Calculated properties

formula & symmetry & case & functional & result \\
\hline
SrCuAl₂Si & C2 & - & r²SCAN & theoretical density 3.997 g/cm^3; ⟨dNN⟩ 2.674 angstrom; avg. distance from Cu to its 4 NNs 2.558 angstrom \\
Bi3SbS3Te3 & Pm & -1.6% uniaxial strain along [010] & LDA & calculated band-gap energy 0.44 eV \\